DFT results

Ti3MoSi4 (Pm), neutral Ti-site vacancy (V_Ti) (site 1 of 3), 32-atom cell, from the pure elements by DFT-PBEsol -> formation energy 2.67 eV
La5AgTe8 (I-4), neutral Te-site vacancy (V_Te) (site 1 of 2), 28-atom cell, from the pure elements by MACE-MPA-0 (machine-learned potential) -> formation energy 1.80 eV
Au3In4 (I-43d), neutral antisite In on the Au sublattice (In_Au), 28-atom cell, Au-rich by DFT-r2SCAN -> formation energy 1.18 eV
MoWS2Te2 (P-6m2), neutral W-site vacancy (V_W), 24-atom cell, from the pure elements by rev-vdW-DF2 -> formation energy 5.34 eV
AgCu5P (P4/mmm), neutral Cu vacancy (11-fold site), 28-atom cell, from the pure elements by PET-OMAD-S (machine-learned potential) -> formation energy 0.69 eV
Sc3Hf2ZrN6 (C2/m), neutral N-site vacancy (V_N) (site 2 of 2), 36-atom cell, from the pure elements by PET-OMat-S (machine-learned potential) -> formation energy 4.04 eV
Cd3ZnS3Se (Amm2), neutral interstitial Cd (Cd_i), 32-atom cell, from the pure elements by PET-OMAD-S+D3(BJ) (machine-learned potential) -> formation energy 2.20 eV
ScAl2B3N6 (Cm), neutral B-site vacancy (V_B) (site 2 of 3), 36-atom cell, from the pure elements by PET-OMat-S (machine-learned potential) -> formation energy 3.90 eV
IrSn4 (C2/m), neutral Ir-site vacancy (V_Ir), 30-atom cell, Ir-rich by DFT-r2SCAN -> formation energy 1.90 eV
CaPt3B (P-31m), neutral Ca-site vacancy (V_Ca) (14-fold site), 30-atom cell, from the pure elements by r2SCAN+SOC (remark: doubtful: it includes the strain energy of another functional's geometry) -> formation energy 1.41 eV
Nb2MoSe6 (P-1), neutral antisite Nb on the Mo sublattice (Nb_Mo), 36-atom cell, from the pure elements by DFT-r2SCAN (remark: doubtful: it includes the strain energy of another functional's geometry) -> formation energy -0.97 eV
SrClBr (P4/nmm), neutral interstitial Br (Br_i), 24-atom cell, from the pure elements by r2SCAN+rVV10 (remark: doubtful: it includes the strain energy of another functional's geometry) -> formation energy 1.25 eV
Mg3HfPd4 (P4/mmm), neutral Hf-site vacancy (V_Hf), 32-atom cell, from the pure elements by BEEF-vdW -> formation energy 1.80 eV
MgPdGa (I4mm), neutral Pd-on-Ga antisite, 27-atom cell, from the pure elements by SCAN+rVV10 (remark: doubtful: it includes the strain energy of another functional's geometry) -> formation energy -0.24 eV
Ta2MoZn (P4/mmm), neutral antisite Zn on the Ta sublattice (Zn_Ta), 32-atom cell, from the pure elements by DFT-HSE06 (remark: doubtful: it includes the strain energy of another functional's geometry) -> formation energy 1.26 eV
LaCoN3 (P-1), neutral Co-site vacancy (V_Co), 30-atom cell, from the pure elements by mBEEF (remark: doubtful: it includes the strain energy of another functional's geometry) -> formation energy 1.23 eV